| crystal | system | theory | remark | result |
|---|---|---|---|---|
| bare monoclinic HfO2(001) | ordered monolayer of the carboxylic acid C12H22O2 (R-COOH → RCOO* + H*, R = undec-10-enyl, H* on a surface anion), 3.79 molecules per nm², 1 per cell | optB88-vdW on rev-vdW-DF2 geometries | this kind of calculation missed its lab check; such changes were mostly too negative; the surface may rebuild to a lower form; includes a rearrangement of the surface | change in work function on coating (the step in the vacuum level, with no band bending) -1.61 eV |
| bare Ru(0001) | ordered monolayer of the carboxylic acid C8H8O2 (R-COOH → RCOO* + ½ H2, R = benzyl), 3.97 molecules per nm², 2 per cell | optB88-vdW on rev-vdW-DF2 geometries | this kind of calculation missed its lab check; such changes were mostly too negative; noisy by about 0.05 eV | change in work function on coating -1.29 eV |
| (111) face of bare nickel | ordered monolayer of the thiol C11H25NS (R-SH → RS* + ½ H2, R = 11-aminoundecyl), packing density 3.85 molecules/nm², 1 per supercell | r2SCAN+rVV10 on rev-vdW-DF2 geometries | this kind of calculation missed its lab check; such changes were mostly too negative | change in work function on coating -2.34 eV |
| hydroxylated wurtzite ZnO(0001), with 5.6 bridging OH per nm² | ordered monolayer of the aminosilane C16H37NSi (O-H* + R-SiMe2(NMe2) → O-SiMe2R* + HNMe2, R = dodecyl), packing density 2.77 molecules/nm², 1 per supercell | optB88-vdW on rev-vdW-DF2 geometries | this kind of calculation missed its lab check; the polar slab has an unscreened field; such changes were mostly too negative | change in work function on coating (the step in the vacuum level, with no band bending) 0.78 eV |
| (0001) face of bare cobalt | ordered monolayer of the phosphonic acid C6H6F9O3P (R-PO(OH)2 → RPO3H* + ½ H2, R = 1H,1H,2H,2H-perfluorohexyl), packing density 2.72 molecules/nm², 1 per supercell | optB88-vdW on rev-vdW-DF2 geometries | this kind of calculation missed its lab check; such changes were mostly too negative; noisy by about 0.05 eV | change in work function on coating -1.08 eV |
| bare tetragonal SrTiO3(001), SrO-ended | ordered monolayer of the phosphonic acid C18H39O3P (R-PO(OH)2 → RPO3H* + H*, R = octadecyl, H* on a surface anion), 2.2 molecules per nm², 2 per cell | rev-vdW-DF2 | this kind of calculation missed its lab check; such changes were mostly too negative; protons moved, so the layer isn't quite the equation's product; includes a rearrangement of the surface | change in work function on coating (the step in the vacuum level, with no band bending) 1.93 eV |
| (110) face of bare molybdenum | ordered monolayer of the thiol C11H25NS (R-SH → RS* + ½ H2, R = 11-aminoundecyl), packing density 4.09 molecules/nm², 2 per supercell | BEEF-vdW on rev-vdW-DF2 geometries | this kind of calculation missed its lab check; such changes were mostly too negative | change in work function on coating -2.28 eV |
| (111) face of bare iridium | ordered monolayer of the carboxylic acid C9H18O2 (R-COOH → RCOO* + ½ H2, R = octyl), packing density 3.93 molecules/nm², 1 per supercell | optB88-vdW on rev-vdW-DF2 geometries | this kind of calculation missed its lab check; such changes were mostly too negative; noisy by about 0.05 eV | change in work function on coating -2.04 eV |
| bare AlN(101̄0) surface | ordered monolayer of the phosphonic acid C6H2F5O3P (R-PO(OH)2 → RPO3H* + H*, R = pentafluorophenyl, H* on a surface anion), packing density 2.59 molecules/nm², 2 per supercell | rev-vdW-DF2 | this kind of calculation missed its lab check; such changes were mostly too negative; protons moved, so the layer isn't quite the equation's product | change in work function on coating (the step in the vacuum level, with no band bending) 2.15 eV |
| uncovered (110) surface of SnO₂ with the rutile structure | ordered monolayer of the sulfonic acid C18H38O3S (R-SO3H → RSO3* + H*, R = octadecyl, H* on a surface anion), packing density 4.66 molecules/nm², 2 per supercell | rev-vdW-DF2 | this kind of calculation missed its lab check; sensitive to the slab's thickness; such changes were mostly too negative; not every molecule is bonded to the surface | change in work function on coating (the step in the vacuum level, with no band bending) -1.26 eV |
| bare Pt(111) | ordered monolayer of the phosphonic acid C2H7O3P (R-PO(OH)2 → RPO3H* + ½ H2, R = ethyl), 3.75 molecules per nm², 1 per cell | rev-vdW-DF2 | this kind of calculation missed its lab check; such changes were mostly too negative | change in work function on coating -1.78 eV |
| 4H-SiC (0001) bearing a single OH on each uppermost Si atom | ordered monolayer of the silanetriol C4H12O3Si (O-H* + R-Si(OH)3 → O-Si(OH)2R* + H2O, R = butyl), packing density 3.49 molecules/nm², 2 per supercell | rev-vdW-DF2 | this kind of calculation missed its lab check; on the hexagonally stacked one of this polytype's two terraces; such changes were mostly too negative; the silanes aren't cross-linked; the uncoated slab has two close forms, which differ in work function | change in work function on coating (the step in the vacuum level, with no band bending) -0.10 eV |
| uncoated beta-Ga₂O₃(010) | ordered monolayer of the amine C4H11N (R-NH2 → RNH2*, R = butyl), packing density 1.46 molecules/nm², 1 per supercell | r2SCAN+rVV10 on rev-vdW-DF2 geometries | this kind of calculation missed its lab check; such changes were mostly too negative | change in work function on coating (the step in the vacuum level, with no band bending) -1.16 eV |
| (111) face of bare aluminum | ordered monolayer of the phosphonic acid C2H7O3P (R-PO(OH)2 → RPO3H* + ½ H2, R = ethyl), packing density 4.15 molecules/nm², 2 per supercell | rev-vdW-DF2 | this kind of calculation missed its lab check; such changes were mostly too negative; a thicker slab binds a little more weakly | change in work function on coating -1.85 eV |
| bare TiC(100) surface | ordered monolayer of the thiol C8H18S (R-SH → RS* + ½ H2, R = octyl), packing density 3.57 molecules/nm², 1 per supercell | rev-vdW-DF2 | this kind of calculation missed its lab check; such changes were mostly too negative | change in work function on coating -1.80 eV |
| (111) face of bare palladium | ordered monolayer of the thiol C8H18S (R-SH → RS* + ½ H2, R = octyl), packing density 5.09 molecules/nm², 1 per supercell | rev-vdW-DF2 | this kind of calculation missed its lab check; r2SCAN+rVV10's magnetism here may be an artefact; such changes were mostly too negative | change in work function on coating -1.98 eV |